Within r2SCAN, an unsupported 0.67-nm-thick nanosheet with (111) faces, made of iridium (space group Fm-3m) (3 atomic planes, ordered array of 7.8 Cl adatoms per nm² on the upper surface, at 300 K, current flow in the [1-21] direction) (remark: not checked against measurements; the adsorbed atoms are so close that they probably repel and overlap) is found to have a conductance per unit width in the ballistic limit (Fermi energy shifted by -0.2 eV) of 14.3 G₀/nm, a conductance per unit width in the ballistic limit (Fermi energy shifted by -0.1 eV) of 14.4 G₀/nm, a conductance per unit width in the ballistic limit (Fermi energy shifted by +0.1 eV) of 14.4 G₀/nm and a conductance per unit width in the ballistic limit (Fermi energy shifted by +0.2 eV) of 15.0 G₀/nm.